Calculations on N₂H₄(ads) → NH₂NH(ads) + H(ads) on Mo(321) at a PhEt precoverage of 1.2 nm⁻² (1.67 nm² cell, PhEt: ethylbenzene) with optB88-vdW//rev-vdW-DF2 (remark: the same calculation in rev-vdW-DF2 missed its lab check on clean surfaces' barriers; the clean surface's cell may differ in width) yield a change in transition-state energy from the clean surface, with both energies relative to the gas of 0.06 eV.